Simulation summary

According to LAK, the neutral Ca self-interstitial (Ca_{i}) in CaLaAl2Si2 [#164] (24-atom supercell, elemental reference states) (remark: doubtful: it includes the strain energy of another functional's geometry) has an E_form of 2.72 eV.
At the PET-OMat-S (machine-learned potential) level, neutral C in an interstitial position (C_{i}) in Ca2Pd3Au [#166] (24-atom supercell, elemental reference states) shows an E_form of 2.13 eV.
At the BEEF-vdW level, a neutral La-on-Ag antisite (16-fold site) in LaAg5 [F-43m] (24-atom cell, La-rich) (remark: doubtful: it includes the strain energy of another functional's geometry) shows an E_form of 0.85 eV.
At the TM level, a neutral Ir-on-Mn antisite in Hf3MnIr2 [P4/mmm] (24-atom cell, from the pure elements) (remark: doubtful: it includes the strain energy of another functional's geometry) shows an E_form of -0.87 eV.
At the r2SCAN+SOC level, a neutral Sn vacancy defect (Vac_{Sn}) (4-fold site) in Ag6Sn5 [#12] (33-atom supercell, Ag-rich conditions) (remark: doubtful: it includes the strain energy of another functional's geometry) shows an E_form of 0.49 eV.
At the HSE06 level, the neutral As self-interstitial (As_{i}) in Hf4Sb2AsP [#164] (32-atom supercell, elemental reference states) (remark: doubtful: it includes the strain energy of another functional's geometry) shows an E_form of 3.59 eV.
At the vdW-DF level, neutral H in an interstitial position (H_{i}) in Ca2Rh3Ni [#166] (24-atom supercell, elemental reference states) (remark: doubtful: it includes the strain energy of another functional's geometry) shows an E_form of 0.08 eV.
According to rVV10, a neutral vanadium vacancy defect (Va_{V}) (site 1 of 2) in W2V2S7Se [#8] (24-atom supercell, elemental reference states) (remark: doubtful: it relaxed to a cell whose proportions differ from the given one's by over 8%) has an E_form of 4.39 eV.
At the PBEsol level, neutral O in an interstitial position (O_{i}) in Nb10Sn7 [#162] (34-atom supercell, Sn-rich conditions) shows an E_form of -2.40 eV.
At the PBEsol level, a neutral Na vacancy defect (Vac_{Na}) in NaTl3Br4 [#65] (32-atom supercell, elemental reference states) shows an E_form of 3.00 eV.
At the MACE-MPA-0 (machine-learned potential) level, the neutral S self-interstitial (S_{i}) in La2GeS5 [#55] (32-atom supercell, elemental reference states) shows an E_form of 0.97 eV.
At the r2SCAN level, the neutral Se self-interstitial (Se_{i}) in BaSc2Se4O12 [#2] (38-atom supercell, elemental reference states) shows an E_form of 2.49 eV.
According to r2SCAN, a neutral Pd vacancy defect (Vac_{Pd}) in NaLuPd6O8 [#200] (32-atom supercell, elemental reference states) has an E_form of 1.42 eV.
According to PBEsol, a neutral Ti-on-Mo antisite in Ti4MoSi3 [Cmmm] (32-atom cell, from the pure elements) has an E_form of -0.18 eV.
According to PBEsol, a neutral P vacancy defect (Vac_{P}) (site 4 of 4) in Ga5Al3N4P4 [#6] (32-atom supercell, elemental reference states) has an E_form of 1.51 eV.
At the HSE06 level, a neutral Nb vacancy defect (Vac_{Nb}) (site 1 of 5) in Nb14MoRh [#123] (32-atom supercell, elemental reference states) (remark: doubtful: it includes the strain energy of another functional's geometry) shows an E_form of 3.44 eV.
At the LDA level, a neutral Zr vacancy defect (Vac_{Zr}) (site 3 of 3) in Zr5C4N [#71] (30-atom supercell, elemental reference states) (remark: doubtful: it includes the strain energy of another functional's geometry) shows an E_form of 8.41 eV.
At the PBEsol level, a neutral Al vacancy defect (Vac_{Al}) in HfCrRuAl [#216] (32-atom supercell, elemental reference states) shows an E_form of 4.82 eV.
At the HSE06 level, neutral H in an interstitial position (H_{i}) in Hf2CrN3 [#71] (30-atom supercell, elemental reference states) (remark: doubtful: it includes the strain energy of another functional's geometry) shows an E_form of 1.71 eV.
At the MACE-MPA-0 (machine-learned potential) level, a neutral N vacancy defect (Vac_{N}) (site 2 of 3) in In2GaN3 [#9] (36-atom supercell, elemental reference states) shows an E_form of 1.55 eV.
At the PET-MAD-S 1.6 (machine-learned potential) level, a neutral S vacancy defect (Vac_{S}) (site 2 of 2) in Pb5S4Te [#71] (30-atom supercell, elemental reference states) shows an E_form of 2.84 eV.
According to r2SCAN+D3(BJ), neutral Li in an interstitial position (Li_{i}) in Cd2HfSnO6 [#146] (30-atom supercell, elemental reference states) has an E_form of 0.66 eV.
At the r2SCAN+rVV10 level, the neutral Br self-interstitial (Br_{i}) in ruthenium(III) bromide (RuBr3) [#193] (24-atom supercell, Ru-rich conditions) shows an E_form of 2.23 eV.
According to PBEsol, a neutral Sn vacancy defect (Vac_{Sn}) (site 2 of 2) in MoPd12Sn3 [#123] (32-atom supercell, elemental reference states) has an E_form of 3.04 eV.